LaCoGa5 (P4/mmm, No. 123) by WC => near-Fermi-level density of states (DOS, window half-width ≈ 0.2 eV) 0.363 states/eV per atom
GaBN2 (Pmc21, No. 26) by r2SCAN => cell volume per atom 8 A^3/atom
CdCN2 (R-3m, No. 166), +2.4% shear, axes [11-20] and [1-100] by AK13 => mean electronic dielectric constant ε∞ 3.888, static refractive index n(0) averaged over directions 1.972
Ga2Al3N3P2 (R3m), at 5 GPa by SevenNet-0 (machine-learned potential) (remark: doubtful: it relaxed to a cell whose proportions differ from the given one's by over 8%) => softest optical mode frequency at q = 0 (negative if unstable) 44.48 1/cm
ScGa3Al4N8 (P3m1, No. 156) by HSE06 => theoretical lowest direct bandgap 4.297 eV
V3Cr2 (Fmmm, No. 69) by LDA => theoretical band gap Eg 0.0 eV
FeMn2CoAl2 (I4/mmm, No. 139) by MACE-MPA-0 (machine-learned potential) => cell volume per atom 12 A^3/atom
LaBrI2 (Cmcm), +3% biaxial strain in the (010) plane, other dimensions held by rVV10 (remark: without LO-TO splitting) => highest Γ-point phonon frequency 148 1/cm
HfVPt2 (Imma, No. 74) by HSE06 (remark: doubtful: the cell and its end members may not have kept one structure) => formation energy referenced to the P4/nmm phases of HfPt and VPt 88.87 meV/atom
MgCd2Zn2Te5 (Imm2, No. 44) by r2SCAN => cell volume per atom 32 A^3/atom
RuCoGa2 (P4/mmm, No. 123) by LDA => cell volume per atom 12 A^3/atom
wurtzite CdO by PBEsol => softest optical mode frequency at q = 0 (negative if unstable) 54.57 1/cm
Ba2SrSiCl2 (Immm, No. 71) by r2SCAN+rVV10 => near-Fermi-level density of states (DOS, window half-width ≈ 0.2 eV) 0.157 states/eV per atom
CrAu5 (Cmmm) by MACE-MPA-0 (machine-learned potential) => cell volume per atom 18 A^3/atom
CsCl-type CoSi (Pm-3m, No. 221), under uniaxial strain of +1% in the [001] direction by r2SCAN => cell volume per atom 11 A^3/atom
SrLiBi (P-6m2) by r2SCAN+SOC => enthalpy of formation -0.9 eV per atom
SrMn2As2 (P-3m1, No. 164) by HISS (remark: not the ground state; doubtful: it relaxed to a cell whose proportions differ from the given one's by over 8%; without LO-TO splitting) => highest Γ-point phonon frequency 202 1/cm
MgCdZn3SSe4 (Cm, No. 8) by HSE06 => ρ_calc 4.673 g/cm³, average nearest-neighbor distance ⟨dNN⟩ 2.453 Å, a-axis lattice constant 21.17 Å, b 4.086 Å, c-axis lattice parameter 5.814 Å, angle β between the conventional lattice vectors a and c 105.9 deg
TiMoNbIr (F-43m, No. 216) by PBEsol => enthalpy of formation -0.3 eV per atom
Sr3Bi2Se4Te2 (R-3m, No. 166), same cell size and shape as Sr3Bi2S4Te2 by r2SCAN+D3(BJ) (remark: without LO-TO splitting) => highest Γ-point phonon frequency 212 1/cm
Pt10PdAu (C2/m) by PBEsol => enthalpy of formation 0.0 eV per atom
Sr2CaSnTe4 (P2/m, No. 10) by PET-OMat-S (machine-learned potential) => softest optical mode frequency at q = 0 (negative if unstable) 43.06 1/cm, mean κ_lat (T = 300 K) 2.281 W/(m·K), average lattice thermal conductivity of the isotopically pure crystal at 300 K 2.306 W/(m·K)
BaCdOSe (P63mc, No. 186) by r2SCAN (remark: without LO-TO splitting) => highest Γ-point phonon frequency 512 1/cm
MgO (R-3m, No. 166) by r2SCAN => ρ_calc 3.571 g/cm³, average nearest-neighbor distance ⟨dNN⟩ 2.102 Å, a-axis lattice constant 2.961 Å, c-axis lattice parameter 59.24 Å, minimum pair distance r_min around Mg sites 2.095 Å [measured: MgO (periclase, Fm-3m): density = 3.584 g/cm³ (single crystal, 298 K)]